1. bilayer of GaSe-type Ga2SSe (S-Ga-Ga-Se from the bottom) on PtSe2 in AbC AccA stacking, site order bottom to top, uppercase = anion, coherently strained layers: rev-vdW-DF2 (remark: not checked against measurements) valence-band maximum (VBM) vs. vacuum above the slab -5.352 eV, CBM energy referenced to the top-surface vacuum level -4.117 eV
2. S at the coincidence interface of Cu(111) with two sheets of 2H-MoS2, one impurity atom per 1.04 nm², near-coincidence match of 19:12 surface cells, in-plane rotation 6.6°, misfit accommodated by straining MoS₂ -0.2% and -0.2%: rev-vdW-DF2 (remark: the same calculation in r2SCAN missed its lab check; an idealized interface, with no sites tried inside the MoS2; includes a transfer of charge that parted faces wouldn't have) solute-induced change in the work of separation per solute atom in the Rice-Wang model, solute on the MoS₂ side after fracture (negative = embrittling) 1.44 eV
3. amorphous InZnO_x (In/Zn = 5/1), In atom (with a share of the trapped electrons; neighbours O at 2.19, 2.24, 2.28 and 2.38 Å; nearest metal In at 2.81 Å; 2.91 Å from the defect) at interstitial H (charge -1; as a hydroxyl; nearest metals Zn at 2.4 Å, In at 2.6 Å, In at 2.9 Å, In at 3.0 Å and In at 3.0 Å): r2SCAN ΔSCF (remark: not checked against measurements; a learned potential made the glass; the structure isn't a minimum in HSE06; it may ionize in a larger cell; metals trap two of the electrons, and in HSE06 such forms are almost never as stable as charge +1; includes a lasting rearrangement of the glass; without the cell's charged background, about 0.2 eV higher per unit of positive charge) indium 3d core-level binding energy minus its mean value in the film without defects 0.02 eV
4. pristine Ag(111), ordered monolayer of the amine C8H19N (R-NH2 → RNH2*, R = octyl), 2-molecule cell, 5.56 molecules/nm²: r2SCAN+rVV10 on rev-vdW-DF2 geometries (remark: this kind of calculation missed its lab check; such changes were mostly too negative; not every molecule is bonded to the surface) work function shift ΔΦ on coating -1.78 eV